{"formula": "O out-diffusion at the Si-terminated hex-MoSi2(10-11) surface", "case": "1.4 O atoms/nm², from its most stable site up to 2.15 Å deep to that on the surface", "xc": "BEEF-vdW on rescaled rev-vdW-DF2 geometries", "remark": "not checked against measurements; a host atom moved far off its site; the saddle leads to a state with a displaced host atom; not the effective barrier, as the route passes a lower minimum that would trap the atom", "energy of the saddle point relative to the starting site (without zero-point energy) [eV]": 0.06}
{"formula": "diffusion of subsurface Si toward the Al-terminated Al3Ta(110) surface", "case": "1.4 Si atoms/nm², from its most stable site 2.15 to 5 Å deep to that on the surface", "xc": "rev-vdW-DF2", "remark": "not checked against measurements; metastable, as a structure with a displaced host atom lies over 1 eV lower; the saddle leads to a state with a displaced host atom; not the effective barrier, as the route passes a lower minimum that would trap the atom", "energy of the saddle point relative to the starting site (without zero-point energy) [eV]": 0.35}
{"formula": "H out-diffusion at the Co/Si-terminated CoSi2(110) surface", "case": "1.2 H atoms/nm², from its most stable site 2.15 to 4.3 Å deep to that up to 2.15 Å deep", "xc": "RPBE on rescaled rev-vdW-DF2 geometries", "remark": "not checked against measurements; not the effective barrier, as the route passes a lower minimum that would trap the atom", "energy of the saddle point relative to the starting site (without zero-point energy) [eV]": 0.21}
{"formula": "S diffusion into the Al/Ru-terminated RuAl(110) surface", "case": "1.3 S atoms/nm², from its most stable site up to 2.15 Å deep to that 2.15 to 4.3 Å deep", "xc": "r2SCAN+rVV10 on rescaled rev-vdW-DF2 geometries", "remark": "not checked against measurements; the slab may have a lower magnetic state; metastable, as a structure with a displaced host atom lies over 1 eV lower; the saddle leads to a state with a displaced host atom; not the effective barrier, as the route passes a lower minimum that would trap the atom", "energy of the saddle point relative to the starting site (without zero-point energy) [eV]": 0.14}
{"formula": "inward O transport at the δ-Ni2Si(100) surface terminated by Ni", "case": "axes b < a < c, 1.9 O atoms/nm², from its most stable site up to 2.15 Å deep to that 2.15 to 4.3 Å deep", "xc": "rev-vdW-DF2", "remark": "not checked against measurements; a whole plane shifted sideways, so it may depend on the slab's size; a lower route may have been missed; not the effective barrier, as the route passes a lower minimum that would trap the atom", "energy of the saddle point relative to the starting site (without zero-point energy) [eV]": 1.46}
{"formula": "N diffusion into the Si/Ti-terminated Ti5Si3(0001) surface", "case": "the most weakly bound atom of an adsorbed layer of 10.4 N atoms/nm² (5 per cell), with the others left on the surface, from its most stable site up to 2.15 Å deep to that 2.15 to 4.3 Å deep", "xc": "RPBE on rescaled rev-vdW-DF2 geometries", "remark": "not checked against measurements; metastable, as a structure with one of the layer's atoms under the surface lies lower; a lower minimum on the outer side makes the barrier from there higher; not the effective barrier, as the route passes a lower minimum that would trap the atom", "energy of the saddle point relative to the starting site (without zero-point energy) [eV]": 2.36}
{"formula": "outward diffusion of H at the N-terminated ε-TaN(10-11) surface", "case": "the most weakly bound atom of an adsorbed layer of 9.5 H atoms/nm² (8 per cell), with the others left on the surface, from its most stable site up to 2.15 Å deep to that on the surface", "xc": "BEEF-vdW on rescaled rev-vdW-DF2 geometries", "remark": "not checked against measurements; the highest saddle may be that of a move along the surface; the saddle leads to a state with another adatom moved; not the effective barrier, as the route passes a lower minimum that would trap the atom", "energy of the saddle point relative to the starting site (without zero-point energy) [eV]": 1.37}
{"formula": "penetration of atomic oxygen into the silicon-terminated (10-12) surface of NbSi2", "case": "1.0 O atoms/nm², from its most stable site up to 2.15 Å deep to that 2.15 to 4.3 Å deep", "xc": "r2SCAN+rVV10 on rescaled rev-vdW-DF2 geometries", "remark": "not checked against measurements; a lower route may have been missed; not the effective barrier, as the route passes a lower minimum that would trap the atom", "energy of the saddle point relative to the starting site (without zero-point energy) [eV]": 1.47}